DFT results

In4PAsSb2 [Cm] by PBE (remark: doubtful) => electronic DOS in a window of about ±0.2 eV centered on the Fermi energy 0.032 states/eV per atom
molybdenum platinum sulfide MoPtS4 [P-6m2], +1.6% uniaxial deformation along [11-20], cell otherwise fixed by PBE => electronic DOS in a window of about ±0.2 eV centered on the Fermi energy 0.515 states/eV per atom
TiCoGe [P-62m], +2.4% biaxial strain in the (11-20) plane by PBE => electronic DOS in a window of about ±0.2 eV centered on the Fermi energy 0.804 states/eV per atom, spin polarisation near the Fermi level 7.51 %, maximum spin magnetic moment on a single atom 0.188 Bohr magnetons, strain energy per atom 13.58 meV atom⁻¹
SrCa6Pb intermetallic [P4/mmm] by PBE (remark: doubtful: the k-mesh, or the interpolation on it, may be too coarse) => electronic DOS in a window of about ±0.2 eV centered on the Fermi energy 0.860 states/eV per atom